Relaxed structures from a DFT study of Te on Si's site at the perfect screw dislocation in Si (Fd-3m)

They can include metastable forms and reference structures, such as a clean host or a free molecule. Learned potentials proposed many of the starting structures, and made any amorphous part.

The defect in the dipole's cell (Si575Te, charge +2), relaxed in r2SCAN:
576
Lattice="20.3435 -18.8596 1.9249 19.8426 18.8596 -1.9245 0 0 15.3992" pbc="T T T"
Si 28.882 9.827 -0.949
Si 13.284 8.962 -0.691
Si 26.649 9.085 -0.726
Si 13.28 6.607 -0.625
Si 15.504 9.767 -0.553
Si 24.411 13.012 -0.573
Si 17.761 5.873 -0.46
Si 24.426 5.928 -0.522
Si 19.972 9.038 -0.492
Si 22.192 9.845 -0.532
Si 15.506 12.125 -0.524
Si 22.189 12.203 -0.484
Si 19.978 6.682 -0.446
Si 17.724 12.929 -0.448
Si 17.789 3.52 -0.318
Si 17.706 15.284 -0.319
Si 19.916 16.102 -0.295
Si 13.57 -0.451 0.049
Si 15.735 0.364 -0.028
Si 39.072 0.384 0.003
Si 19.858 18.453 -0.05
Si 5.6 0.443 0.078
Si 28.771 0.521 0.321
Si 24.64 -3.507 0.399
Si 13.504 -2.809 0.36
Si 5.491 2.786 0.356
Si 34.539 3.491 0.38
Si 26.861 -2.7 0.543
Si 11.319 -3.697 0.644
Si 32.344 2.617 0.558
Si 7.722 3.509 0.606
Si 11.305 -6.016 0.72
Si 7.713 5.883 0.702
Si 29.143 -6.673 0.838
Si 29.976 6.734 0.913
Si 30.006 9.083 0.947
Si 9.052 -6.675 1.045
Si 9.927 6.651 1.05
Si 9.925 9.014 0.969
Si 31.357 -5.906 1.181
Si 27.733 6.027 1.195
Si 12.161 9.757 1.189
Si 25.539 9.857 1.247
Si 31.349 -3.531 1.276
Si 12.205 2.678 1.349
Si 27.656 3.712 1.335
Si 14.409 5.843 1.346
Si 25.543 12.22 1.304
Si 6.765 -2.661 1.377
Si 16.631 6.641 1.439
Si 23.315 6.711 1.414
Si 16.627 8.996 1.386
Si 23.313 9.068 1.377
Si 18.846 9.803 1.432
Si 14.38 12.907 1.385
Si 4.547 -3.485 1.499
Si 33.58 -2.807 1.518
Si 14.425 3.486 1.493
Si 21.098 5.903 1.487
Si 18.841 12.159 1.472
Si 21.058 12.966 1.464
Si 10.287 -0.547 1.601
Si 18.912 2.734 1.641
Si 25.503 2.791 1.567
Si 21.122 3.547 1.621
Si 21.034 15.319 1.6
Si 33.478 -0.46 1.795
Si 23.323 -0.388 1.924
Si 2.203 0.416 1.902
Si 12.406 0.355 1.883
Si 18.987 0.385 1.907
Si 25.485 0.429 1.854
Si 35.702 0.359 1.897
Si 16.78 -0.43 1.956
Si 6.68 -0.337 2.025
Si 19.176 -16.125 2.182
Si 21.383 -15.303 2.199
Si 21.274 -3.542 2.21
Si 16.832 -2.783 2.187
Si 21.354 -12.949 2.331
Si 19.088 -6.698 2.338
Si 21.307 -5.895 2.349
Si 14.62 -3.584 2.29
Si 23.483 -2.728 2.258
Si 35.665 2.702 2.254
Si 4.368 3.576 2.282
Si 16.893 -12.213 2.374
Si 23.572 -12.147 2.406
Si 16.879 -9.855 2.424
Si 23.567 -9.789 2.44
Si 19.101 -9.054 2.381
Si 14.633 -5.938 2.421
Si 14.668 -13.01 2.475
Si 25.788 -6.63 2.514
Si 10.155 -2.77 2.512
Si 12.412 -9.079 2.629
Si 25.787 -8.985 2.577
Si 12.417 -6.732 2.632
Si 28.036 -3.501 2.584
Si 31.128 3.497 2.576
Si 28.026 -5.869 2.702
Si 8.817 2.869 2.653
Si 31.152 5.864 2.715
Si 28.788 0.554 2.83
Si 8.713 0.563 2.93
Si 28.878 9.856 2.925
Si 7.931 -5.86 3.039
Si 11.06 5.848 3.042
Si 32.508 -6.752 3.103
Si 28.886 2.859 3.107
Si 7.946 -3.492 3.155
Si 30.244 -2.78 3.222
Si 11.064 3.482 3.183
Si 13.284 6.633 3.23
Si 26.64 6.734 3.182
Si 13.277 8.994 3.164
Si 26.651 9.09 3.157
Si 24.422 5.937 3.341
Si 15.505 9.772 3.293
Si 22.188 9.839 3.317
Si 15.502 12.126 3.317
Si 24.407 13.001 3.267
Si 34.716 -3.595 3.434
Si 17.755 5.867 3.389
Si 19.973 6.676 3.401
Si 19.969 9.032 3.356
Si 22.187 12.196 3.363
Si 17.718 12.935 3.402
Si 36.927 -2.789 3.542
Si 3.398 -2.719 3.48
Si 15.563 2.698 3.475
Si 17.779 3.511 3.528
Si 24.418 3.585 3.488
Si 17.701 15.292 3.529
Si 22.22 2.766 3.578
Si 19.911 16.104 3.557
Si 26.754 -0.35 3.723
Si 3.248 -0.379 3.816
Si 36.882 -0.436 3.77
Si 15.606 0.356 3.831
Si 22.282 0.415 3.838
Si 32.492 0.353 3.84
Si 39.087 0.384 3.826
Si 19.842 18.453 3.818
Si 13.381 -0.457 3.931
Si 20.095 -0.405 3.862
Si 5.412 0.437 3.895
Si 22.503 -16.094 4.098
Si 18.039 -15.341 4.131
Si 17.949 -3.569 4.127
Si 20.16 -2.756 4.106
Si 30.378 -0.559 4.131
Si 24.63 -3.492 4.244
Si 13.491 -2.8 4.209
Si 5.48 2.795 4.206
Si 34.519 3.493 4.236
Si 18.015 -12.985 4.276
Si 24.691 -12.931 4.334
Si 20.234 -12.177 4.265
Si 20.223 -9.82 4.307
Si 22.446 -9.017 4.35
Si 15.755 -6.722 4.332
Si 22.437 -6.659 4.299
Si 17.974 -5.923 4.257
Si 13.539 -12.231 4.443
Si 15.759 -9.079 4.365
Si 24.66 -5.853 4.395
Si 26.85 -2.674 4.362
Si 32.301 2.675 4.391
Si 26.913 -12.151 4.505
Si 13.54 -9.878 4.505
Si 26.911 -9.796 4.518
Si 11.259 -3.52 4.459
Si 7.663 3.685 4.492
Si 11.265 -5.893 4.558
Si 7.672 6.004 4.568
Si 29.146 -6.69 4.691
Si 30.011 6.664 4.704
Si 29.14 -9.048 4.765
Si 9.93 9.022 4.821
Si 30.017 9.027 4.774
Si 9.046 -6.645 4.913
Si 9.924 6.664 4.895
Si 31.399 -6.03 5.014
Si 27.797 5.892 5.045
Si 31.411 -3.712 5.085
Si 27.796 3.518 5.147
Si 12.159 9.77 5.067
Si 25.522 9.882 5.1
Si 6.774 -2.694 5.199
Si 12.215 2.649 5.228
Si 14.408 5.831 5.194
Si 16.626 8.996 5.235
Si 23.306 9.071 5.231
Si 25.528 12.234 5.16
Si 14.387 12.891 5.239
Si 4.553 -3.502 5.337
Si 14.434 3.469 5.347
Si 21.089 5.907 5.339
Si 16.63 6.638 5.291
Si 23.304 6.715 5.269
Si 18.848 9.803 5.28
Si 18.845 12.16 5.317
Si 21.063 12.97 5.311
Si 33.597 -2.823 5.362
Si 25.568 2.784 5.394
Si 21.044 15.326 5.445
Si 8.693 0.533 5.45
Si 18.897 2.735 5.491
Si 21.104 3.553 5.477
Si 33.673 -0.463 5.66
Si 6.575 -0.371 5.73
Si 18.965 0.384 5.734
Si 25.677 0.44 5.666
Si 16.776 -0.434 5.76
Si 23.454 -0.377 5.764
Si 2.204 0.414 5.799
Si 35.835 0.357 5.752
Si 12.302 0.325 5.878
Si 19.173 -16.127 6.016
Si 21.384 -15.313 6.041
Si 16.824 -2.784 6.027
Si 14.614 -3.592 6.135
Si 21.286 -3.531 6.064
Si 23.501 -2.718 6.116
Si 35.686 2.697 6.082
Si 4.367 3.575 6.135
Si 21.359 -12.957 6.178
Si 16.888 -12.207 6.223
Si 19.102 -9.048 6.232
Si 19.093 -6.692 6.191
Si 21.313 -5.887 6.201
Si 14.667 -13.011 6.323
Si 23.577 -12.154 6.256
Si 16.881 -9.85 6.275
Si 23.567 -9.799 6.288
Si 14.632 -5.945 6.261
Si 12.405 -9.081 6.447
Si 25.793 -9.018 6.42
Si 12.408 -6.725 6.434
Si 25.784 -6.657 6.357
Si 28.003 -3.509 6.403
Si 8.825 2.755 6.359
Si 31.112 3.49 6.426
Si 28.009 -5.875 6.543
Si 10.164 -2.879 6.506
Si 30.351 -0.593 6.643
Si 31.138 5.858 6.562
Si 10.268 -0.574 6.782
Si 28.886 9.821 6.752
Si 7.913 -5.851 6.903
Si 30.252 -2.898 6.924
Si 11.042 5.845 6.886
Si 32.503 -6.735 7
Si 7.916 -3.488 7.037
Si 11.031 3.477 7.005
Si 26.646 6.731 6.969
Si 13.284 8.962 7.009
Si 26.653 9.08 6.974
Si 28.911 2.757 7.085
Si 13.279 6.607 7.074
Si 15.504 9.765 7.146
Si 24.409 13.013 7.13
Si 17.76 5.875 7.242
Si 24.433 5.929 7.178
Si 19.97 9.04 7.21
Si 22.19 9.847 7.17
Si 15.508 12.121 7.172
Si 22.188 12.205 7.217
Si 34.725 -3.62 7.271
Si 3.417 -2.72 7.322
Si 15.578 2.706 7.336
Si 24.443 3.574 7.311
Si 19.976 6.684 7.256
Si 17.724 12.926 7.252
Si 36.928 -2.796 7.4
Si 22.232 2.765 7.412
Si 17.787 3.522 7.386
Si 17.709 15.281 7.377
Si 19.918 16.101 7.403
Si 32.391 0.303 7.523
Si 22.285 0.413 7.64
Si 19.862 18.452 7.645
Si 13.57 -0.451 7.749
Si 3.377 -0.377 7.674
Si 20.078 -0.404 7.688
Si 26.657 -0.377 7.708
Si 36.893 -0.445 7.656
Si 15.734 0.364 7.673
Si 39.078 0.382 7.696
Si 5.6 0.442 7.777
Si 22.5 -16.092 7.952
Si 18.051 -15.335 7.971
Si 17.941 -3.563 7.973
Si 20.153 -2.754 7.952
Si 28.779 0.528 7.969
Si 18.021 -12.982 8.117
Si 20.239 -12.176 8.109
Si 22.437 -6.663 8.148
Si 17.967 -5.919 8.106
Si 24.639 -3.508 8.096
Si 13.504 -2.81 8.06
Si 5.491 2.786 8.054
Si 34.539 3.484 8.059
Si 24.693 -12.93 8.192
Si 20.226 -9.821 8.154
Si 15.754 -9.077 8.214
Si 22.447 -9.019 8.197
Si 15.747 -6.72 8.183
Si 24.66 -5.866 8.241
Si 26.861 -2.702 8.234
Si 32.334 2.627 8.162
Si 13.526 -12.221 8.283
Si 13.526 -9.858 8.348
Si 11.319 -3.698 8.345
Si 7.722 3.509 8.306
Si 26.908 -12.13 8.403
Si 26.908 -9.78 8.395
Si 11.306 -6.017 8.42
Si 7.712 5.883 8.402
Si 29.142 -6.678 8.535
Si 30.008 6.678 8.55
Si 29.145 -9.041 8.616
Si 30.022 9.039 8.629
Si 9.054 -6.679 8.749
Si 9.927 6.65 8.75
Si 9.925 9.014 8.67
Si 31.358 -5.915 8.88
Si 27.758 6.009 8.881
Si 12.161 9.755 8.89
Si 25.541 9.854 8.945
Si 31.35 -3.54 8.967
Si 12.203 2.678 9.05
Si 27.741 3.69 8.952
Si 14.408 5.844 9.047
Si 25.544 12.218 9.004
Si 6.763 -2.66 9.079
Si 16.63 6.643 9.141
Si 23.319 6.71 9.112
Si 16.625 8.998 9.089
Si 23.315 9.067 9.077
Si 18.844 9.804 9.133
Si 14.384 12.896 9.086
Si 4.546 -3.484 9.2
Si 33.597 -2.864 9.197
Si 25.559 2.79 9.241
Si 14.423 3.486 9.194
Si 21.101 5.903 9.187
Si 18.84 12.159 9.173
Si 21.056 12.967 9.165
Si 10.286 -0.547 9.302
Si 18.914 2.735 9.343
Si 21.125 3.547 9.324
Si 21.032 15.32 9.302
Si 33.525 -0.523 9.412
Si 25.499 0.432 9.545
Si 23.333 -0.384 9.622
Si 35.731 0.337 9.588
Si 2.206 0.416 9.601
Si 12.405 0.355 9.583
Si 18.987 0.385 9.607
Si 16.781 -0.431 9.656
Si 6.678 -0.336 9.726
Si 19.182 -16.126 9.855
Si 21.387 -15.303 9.891
Si 21.276 -3.54 9.909
Si 16.832 -2.783 9.886
Si 35.719 2.688 9.888
Si 21.355 -12.949 10.027
Si 19.089 -6.698 10.037
Si 21.308 -5.894 10.048
Si 14.619 -3.586 9.99
Si 23.487 -2.726 9.956
Si 4.368 3.576 9.981
Si 16.892 -12.212 10.065
Si 23.572 -12.147 10.105
Si 16.879 -9.855 10.12
Si 23.567 -9.789 10.138
Si 19.102 -9.053 10.079
Si 14.632 -5.94 10.119
Si 31.075 3.515 10.118
Si 14.668 -13.016 10.151
Si 25.787 -6.631 10.212
Si 10.154 -2.77 10.211
Si 12.414 -9.084 10.321
Si 25.787 -8.986 10.276
Si 12.417 -6.735 10.331
Si 28.028 -3.507 10.277
Si 28.026 -5.874 10.4
Si 8.815 2.869 10.353
Si 31.158 5.872 10.407
Si 28.8 0.548 10.485
Si 8.712 0.564 10.631
Si 28.887 9.837 10.604
Si 7.932 -5.862 10.738
Si 11.059 5.849 10.743
Si 32.508 -6.754 10.805
Si 28.881 2.848 10.798
Si 7.946 -3.493 10.855
Si 30.241 -2.803 10.917
Si 11.062 3.483 10.883
Si 13.283 6.633 10.931
Si 26.653 6.723 10.863
Si 13.277 8.995 10.866
Si 26.658 9.08 10.851
Si 24.433 5.933 11.036
Si 15.504 9.774 10.998
Si 22.189 9.839 11.016
Si 15.501 12.13 11.027
Si 24.407 13.001 10.966
Si 34.725 -3.611 11.131
Si 17.754 5.867 11.089
Si 19.973 6.676 11.1
Si 19.969 9.032 11.056
Si 22.187 12.196 11.063
Si 17.718 12.935 11.105
Si 36.934 -2.799 11.243
Si 3.397 -2.717 11.181
Si 15.562 2.697 11.175
Si 17.778 3.511 11.228
Si 24.454 3.579 11.165
Si 17.7 15.29 11.236
Si 22.243 2.766 11.271
Si 19.91 16.105 11.259
Si 26.768 -0.348 11.416
Si 3.246 -0.378 11.518
Si 36.896 -0.447 11.468
Si 32.534 0.066 11.484
Si 15.605 0.356 11.53
Si 22.29 0.416 11.535
Si 39.098 0.38 11.525
Si 19.841 18.454 11.525
Si 13.38 -0.458 11.631
Si 20.1 -0.404 11.561
Si 5.41 0.438 11.597
Si 22.504 -16.094 11.793
Si 18.08 -15.336 11.817
Si 17.951 -3.568 11.826
Si 20.163 -2.755 11.805
Si 30.342 -0.58 11.836
Si 24.633 -3.489 11.943
Si 13.49 -2.802 11.908
Si 5.477 2.796 11.907
Si 34.76 3.558 11.902
Si 18.02 -12.981 11.966
Si 24.691 -12.931 12.033
Si 20.24 -12.175 11.963
Si 20.226 -9.818 12.005
Si 22.448 -9.015 12.049
Si 15.756 -6.721 12.031
Si 22.439 -6.657 11.998
Si 17.975 -5.922 11.956
Si 13.547 -12.231 12.119
Si 15.762 -9.078 12.061
Si 24.662 -5.851 12.094
Si 26.855 -2.673 12.06
Si 26.913 -12.151 12.205
Si 13.54 -9.876 12.201
Si 26.911 -9.796 12.218
Si 11.258 -3.522 12.158
Te 32.325 2.638 12.166
Si 7.661 3.686 12.193
Si 11.265 -5.896 12.255
Si 7.671 6.004 12.268
Si 29.145 -6.69 12.392
Si 29.994 6.666 12.395
Si 29.14 -9.048 12.465
Si 9.929 9.023 12.521
Si 30.018 9.032 12.469
Si 9.05 -6.659 12.605
Si 9.923 6.665 12.595
Si 31.398 -6.032 12.717
Si 27.787 5.896 12.75
Si 31.407 -3.713 12.793
Si 27.807 3.526 12.85
Si 12.159 9.772 12.768
Si 25.525 9.878 12.792
Si 6.773 -2.693 12.898
Si 12.214 2.649 12.927
Si 14.408 5.83 12.893
Si 16.626 8.996 12.937
Si 23.309 9.068 12.927
Si 25.53 12.231 12.856
Si 14.382 12.902 12.948
Si 4.553 -3.502 13.037
Si 14.433 3.469 13.047
Si 21.092 5.906 13.035
Si 16.63 6.638 12.99
Si 23.308 6.712 12.962
Si 18.848 9.803 12.98
Si 18.845 12.159 13.019
Si 21.064 12.97 13.011
Si 33.602 -2.85 13.063
Si 25.575 2.78 13.091
Si 21.043 15.327 13.147
Si 8.693 0.533 13.15
Si 18.903 2.734 13.185
Si 21.112 3.552 13.167
Si 33.698 -0.492 13.401
Si 6.574 -0.37 13.43
Si 18.967 0.384 13.432
Si 25.69 0.437 13.364
Si 16.777 -0.434 13.458
Si 23.461 -0.376 13.463
Si 35.853 0.348 13.451
Si 2.203 0.415 13.502
Si 12.302 0.324 13.577
Si 19.184 -16.13 13.715
Si 21.392 -15.313 13.742
Si 16.825 -2.784 13.726
Si 14.614 -3.591 13.834
Si 21.288 -3.529 13.764
Si 23.505 -2.717 13.816
Si 35.718 2.685 13.823
Si 4.365 3.575 13.837
Si 21.36 -12.957 13.878
Si 16.91 -12.197 13.921
Si 19.108 -9.045 13.932
Si 19.095 -6.689 13.891
Si 21.316 -5.885 13.901
Si 14.673 -12.967 14.017
Si 23.578 -12.153 13.956
Si 16.884 -9.84 13.974
Si 23.568 -9.797 13.988
Si 14.632 -5.945 13.96
Si 12.407 -9.082 14.144
Si 25.795 -9.016 14.12
Si 12.408 -6.724 14.132
Si 25.785 -6.654 14.057
Si 28.004 -3.503 14.106
Si 8.824 2.755 14.059
Si 28.01 -5.871 14.245
Si 10.164 -2.88 14.204
Si 31.114 5.99 14.313
Si 30.344 -0.574 14.359
Si 10.268 -0.575 14.481
Si 7.915 -5.856 14.595
Si 30.252 -2.887 14.631
Si 30.9 3.696 14.585
Si 11.043 5.845 14.585
Si 32.502 -6.733 14.704
Si 7.917 -3.492 14.733
Si 11.031 3.477 14.705
Si 26.636 6.738 14.673
Si 28.78 2.768 14.88
Si 34.716 -3.604 15.001
Si 3.417 -2.72 15.022
Si 15.579 2.705 15.033
Si 24.44 3.573 15.007
Si 36.924 -2.79 15.105
Si 22.229 2.764 15.106
Si 32.385 0.309 15.237
Si 22.285 0.412 15.338
Si 3.377 -0.377 15.376
Si 20.078 -0.404 15.386
Si 26.653 -0.375 15.418
Si 36.884 -0.44 15.377
Si 22.498 -16.092 15.658
Si 18.077 -15.335 15.679
Si 17.942 -3.562 15.673
Si 20.154 -2.753 15.651
Si 18.023 -12.981 15.824
Si 20.241 -12.175 15.811
Si 22.437 -6.663 15.849
Si 17.968 -5.918 15.806
Si 24.693 -12.929 15.893
Si 20.227 -9.82 15.855
Si 15.758 -9.072 15.916
Si 22.448 -9.019 15.897
Si 15.748 -6.716 15.883
Si 24.66 -5.865 15.942
Si 13.54 -12.212 16.003
Si 13.527 -9.846 16.05
Si 26.908 -12.129 16.103
Si 26.909 -9.779 16.096
Si 29.145 -9.037 16.316
